DFT results

amorphous 66.3ZnO–30.1SnO2–3.6Ga2O3 (mol%) by r2SCAN+rVV10 (remark: a learned potential made the glass; this method failed its lab check; its conductivities tend to be low) -> Allen–Feldman thermal conductivity κAF at 300 K 0.807 W m⁻¹ K⁻¹, thermal diffusivity κ/(ρc) at 300 K 0.304 mm²/s
amorphous 24.2Ga2O3–48.4SnO2–27.3ZnO (mol%) by r2SCAN+rVV10 (remark: a learned potential made the glass; this method failed its lab check; its conductivities tend to be low) -> Allen–Feldman thermal conductivity κAF at 300 K 0.833 W m⁻¹ K⁻¹, thermal diffusivity κ/(ρc) at 300 K 0.320 mm²/s
amorphous C51H49 (ρ = 2.213 g/cm³) by r2SCAN+rVV10 (remark: a learned potential made the glass; the glass is under strong stress; this method failed its lab check; its conductivities tend to be low) -> Allen–Feldman thermal conductivity κAF at 300 K 1.29 W m⁻¹ K⁻¹, thermal diffusivity κ/(ρc) at 300 K 0.647 mm²/s
amorphous Ge24Se62Te14 by r2SCAN+rVV10 (remark: a learned potential made the glass; this method failed its lab check; its conductivities tend to be low) -> Allen–Feldman thermal conductivity κAF at 300 K 0.128 W m⁻¹ K⁻¹, thermal diffusivity κ/(ρc) at 300 K 0.104 mm²/s
amorphous Si21S58Se21 by r2SCAN+rVV10 (remark: a learned potential made the glass; this method failed its lab check; its conductivities tend to be low) -> Allen–Feldman thermal conductivity κAF at 300 K 0.164 W m⁻¹ K⁻¹, thermal diffusivity κ/(ρc) at 300 K 0.133 mm²/s
amorphous Sb32Ge7Se61 by r2SCAN+rVV10 (remark: a learned potential made the glass; this method failed its lab check; its conductivities tend to be low) -> Allen–Feldman thermal conductivity κAF at 300 K 0.165 W m⁻¹ K⁻¹, thermal diffusivity κ/(ρc) at 300 K 0.127 mm²/s
amorphous 32Ga2O3–32In2O3–36.1ZnO (mol%) by r2SCAN+rVV10 (remark: a learned potential made the glass; this method failed its lab check; its conductivities tend to be low) -> Allen–Feldman thermal conductivity κAF at 300 K 0.779 W m⁻¹ K⁻¹, thermal diffusivity κ/(ρc) at 300 K 0.306 mm²/s
amorphous Si86Mg14 oxynitride with 25% N by r2SCAN+rVV10 (remark: a learned potential made the glass; this method failed its lab check; its conductivities tend to be low) -> Allen–Feldman thermal conductivity κAF at 300 K 1.05 W m⁻¹ K⁻¹, thermal diffusivity κ/(ρc) at 300 K 0.537 mm²/s
amorphous 69.8ZrO2–26HfO2–4.2Ta2O5 (mol%) by r2SCAN+rVV10 (remark: a learned potential made the glass; this method failed its lab check; its conductivities tend to be low) -> Allen–Feldman thermal conductivity κAF at 300 K 0.946 W m⁻¹ K⁻¹, thermal diffusivity κ/(ρc) at 300 K 0.374 mm²/s
amorphous 91.3HfO2–6.2SiO2–2.6Ta2O5 (mol%) by r2SCAN+rVV10 (remark: a learned potential made the glass; this method failed its lab check; its conductivities tend to be low) -> Allen–Feldman thermal conductivity κAF at 300 K 0.808 W m⁻¹ K⁻¹, thermal diffusivity κ/(ρc) at 300 K 0.322 mm²/s
amorphous 41ZrO2–33SiO2–26HfO2 (mol%) by r2SCAN+rVV10 (remark: a learned potential made the glass; this method failed its lab check; its conductivities tend to be low) -> Allen–Feldman thermal conductivity κAF at 300 K 0.753 W m⁻¹ K⁻¹, thermal diffusivity κ/(ρc) at 300 K 0.338 mm²/s
amorphous Si0.7Ca0.24Al0.06O0.413N0.878 by r2SCAN+rVV10 (remark: a learned potential made the glass; this method failed its lab check; its conductivities tend to be low) -> Allen–Feldman thermal conductivity κAF at 300 K 1.01 W m⁻¹ K⁻¹, thermal diffusivity κ/(ρc) at 300 K 0.502 mm²/s